## Ba2PbTiO6 [Fm-3m, No. 225]
r²SCAN results
directionally averaged hole effective mass (harmonic mean): 1.175 m_0

## NaLi3H4 [Pmmm, No. 47], under biaxial strain of +1.5% in the (100) plane, other dimensions fixed
GGA-PBEsol results
directionally averaged hole effective mass (harmonic mean): 0.631 m_0
strain energy: 0.552 meV/atom
half-trace of the in-plane stress tensor (compression negative): 1.312 GPa

## H4ScNF4 [I4/mcm, No. 140], at a pressure of 4 GPa
r2SCAN+D3(BJ) results
remark: doubtful
directionally averaged hole effective mass (harmonic mean): 1.463 m_0

## Ga4PAs3 [P3m1, No. 156], at a pressure of 1.5 GPa
GGA-PBE results
directionally averaged hole effective mass (harmonic mean): 0.111 m_0

## CuInW2O8 [P2, No. 3]
r²SCAN results
remark: doubtful
directionally averaged hole effective mass (harmonic mean): 2.856 m_0

## AgLiClBr [P3m1, No. 156]
GGA-PBEsol results
directionally averaged hole effective mass (harmonic mean): 1.230 m_0

## W4SeS7 [Cm, No. 8], -3.6% biaxial strain parallel to (100)
GGA-PBE results
directionally averaged hole effective mass (harmonic mean): 0.835 m_0

## trigonal Se [P3221], +2% uniaxial strain along [0001], other dimensions held
optB88-vdW results
directionally averaged hole effective mass (harmonic mean): 0.288 m_0
strain energy: 2.593 meV/atom
uniaxial stress (tension positive): 1.685 GPa
experiment: unstrained Se (trigonal, P3121): hole mass 1.4 m_e (density-of-states)

## MgCdSn2O6 [Cm, No. 8], under uniaxial strain of -3% in the [100] direction, other dimensions fixed
GGA-PBE results
remark: doubtful
directionally averaged hole effective mass (harmonic mean): 5.374 m_0

## wurtzite GaN [P6_3mc, No. 186]
LDA results
directionally averaged hole effective mass (harmonic mean): 0.390 m_0
experiment: hole mass 0.8 m_e (hexagonal, 300 K)

## matlockite-type SrFCl [P4/nmm, No. 129]
GGA-PBE results
remark: doubtful
directionally averaged hole effective mass (harmonic mean): 1.647 m_0

## K3NaTe2O6 [P-3, No. 147], -3.6% biaxial strain parallel to (0001)
GGA-PBEsol results
directionally averaged hole effective mass (harmonic mean): 2.146 m_0
strain energy: 13.70 meV/atom
half-trace of the in-plane stress tensor (compression negative): -3.468 GPa

## LaLuTa2O8 [C2, No. 5], under biaxial strain of -3.6% in the (100) plane, other dimensions fixed
GGA-PBEsol results
directionally averaged hole effective mass (harmonic mean): 2.332 m_0
strain energy: 42.69 meV/atom
half-trace of the in-plane stress tensor (compression negative): -15.88 GPa

## Sn2CoTaO6 [Fm-3m, No. 225]
GGA-PBEsol results
directionally averaged hole effective mass (harmonic mean): 1.043 m_0

## In2O3 [R-3], +1.8% shear strain between [0001] and [11-20]
BLYP+D3(BJ) results
remark: doubtful
directionally averaged hole effective mass (harmonic mean): 2.352 m_0

## GaAl3B2As6 [Cm]
LDA results
directionally averaged hole effective mass (harmonic mean): 0.191 m_0